A lanthanum–tantalum defect pair (La$_{Hf}$–Ta$_{Hf}$) in ferroelectric orthorhombic HfO$_{2}$ (charge -1, spin 1/2, about C1 symmetry) was studied in DD-PBE0 on HSE06 geometries (remark: the electron may be partly the host's own), where its summed spin population Σρ(Hf) equals 0.06 electrons, its summed spin population Σρ(La) equals 0.01 electrons, its summed spin population Σρ(O) equals 0.26 electrons and its summed spin population Σρ(Ta) equals 0.66 electrons.